Simulation summary

In₃Te₄Y (R3̄m), neutral Te vacancy (next to 3 In and 3 Y), 32-atom cell, chemical potentials of the pure elements by PBEsol -> formation enthalpy 2.65 eV
Cu₄S₄Zr (001) (I4̄2m), film 21.4 angstroms in thickness by MS0 -> computed smallest valence-to-conduction band gap at the same k-point 1.744 eV
GeMg₃Si (Pmc2₁) by LDA -> electronic density of states near the Fermi level (within about 0.4 eV) 0.287 states/eV per atom
Cd₂P₂Ra (I4/mmm) by sX-LDA -> electron effective mass 0.29 m0
BeSe₃Te₂Zn₄ (100) (Imm2), film 4.0 angstroms in thickness by r2SCAN -> ionization energy 5.58 eV
In₃Se₄ (P4̄3m), In-site Al, dopant: Al, 4.17% by PBEsol -> electronic density of states near the Fermi level (within about 0.4 eV) 0.377 states/eV per atom
C₄MoTi₂V (112̄0) (R3m), film 6.0 angstroms in thickness by HSE12s -> electronic density of states near the Fermi level (within about 0.2 eV) 0.311 states/eV per atom
CdMnNbO₆Zn (P1) by r²SCAN+rVV10 -> atomic volume 11.2 A^3/atom